Simulation summary

amorphous InGaZnO4 cooled from the melt at 3 K/ps, O atom (neighbours Ga at 1.85 Å (which has 3 O), Ga at 1.89 Å (5 O), Zn at 1.94 Å (5 O); 3.2 Å from the defect) at an O vacancy holding one H (charge 0; as H on metal; the missing O was bonded to 1 In, 1 Ga and 2 Zn; nearest metals Ga at 1.8 Å, Zn at 2.1 Å, In at 2.4 Å, Zn at 2.5 Å and Ga at 3.5 Å) by HSE06 on r2SCAN geometries (remark: a learned potential made the glass; it may ionize in a larger cell; this form is never the stable one in HSE06) -> s-orbital spin population in the atom's PAW sphere 0.006 electrons, atomic p spin population (PAW sphere) 0.056 electrons